Computed values

Within PET-OMat-S (machine-learned potential), MnP-type chromium phosphide (+1.5% biaxial strain parallel to (001), zero out-of-plane strain) is found to have an energy difference ΔE with respect to the unstrained lattice of 6.287 meV atom⁻¹ and an average in-plane stress (σxx + σyy)/2 (tensile > 0) of 5.202 GPa.
Within PBEsol, InN6Sc5 (space group Cmmm) (-3% biaxial strain parallel to (001), zero out-of-plane strain) is found to have an energy difference ΔE with respect to the unstrained lattice of 36.75 meV atom⁻¹ and an average in-plane stress (σxx + σyy)/2 (tensile > 0) of -18.46 GPa.
Within PET-OMAD-S (machine-learned potential), Ge2Bi2Te5 (space group Cm) (+3% biaxial strain in the (010) plane) is found to have an energy difference ΔE with respect to the unstrained lattice of 11.74 meV atom⁻¹ and an average in-plane stress (σxx + σyy)/2 (tensile > 0) of 1.781 GPa.
Within PET-OMat-S (machine-learned potential), CoCuInSb (space group Pmn21) (-1.2% biaxial strain in the (001) plane) is found to have an energy difference ΔE with respect to the unstrained lattice of 1.609 meV atom⁻¹ and an average in-plane stress (σxx + σyy)/2 (tensile > 0) of -1.232 GPa.